Computed values

## an O vacancy near the interface of amorphous La2O3 on amorphous SiO2, 1.8 Å into the amorphous La2O3 from interface 1
TASK results
remark: one site in one model; a metastable level in HSE06; the glass itself may hold the carrier; the defect moves or rebonds away from this site; a nearby site is lower; a lower state of another sort isn't counted; a lower structure may be missing; the same calculation in HSE06 missed its lab check
+2/+1 CTL referenced to the VBM of amorphous La2O3: 4.38 eV